Computed values

Within HSE06@PBE, the (100) surface of orthorhombic Bi2Se3 (Pnma) (11.7 Å film) is found to have a theoretical energy band gap of 1.55 eV. As measured, bulk Bi2Se3 (R-3m) has a band gap of 0.3 eV (298 K).